First-principles data

amorphous InGaZnO<sub>4</sub> generated with a cooling rate of 3 K/ps, Ga atom (bonded to 4 O; 2.78 Å from the defect) at an O vacancy holding one H (charge -1; as H on metal; the missing O was bonded to 1 In, 1 Ga and 1 Zn; nearest metals In at 1.7 Å, Ga at 1.8 Å, Zn at 2.1 Å, Zn at 2.8 Å and Ga at 3.1 Å)
functional: HSE06 on r2SCAN geometries
remark: such values missed their lab check; a learned potential made the glass; metals trap two of the electrons, and in HSE06 such forms are almost never as stable as charge +1
gallium-71 quadrupolar coupling C_Q: 32.7 MHz

amorphous oxide with a metal composition of In:Ga:Zn = 1:3:2, Ga atom (bonded to 5 O at 1.86 to 2.05 Å), pristine, quenched model 2
functional: r2SCAN with semicore states
remark: such values missed their lab check; a learned potential made the glass
gallium-71 quadrupolar coupling C_Q: 29.2 MHz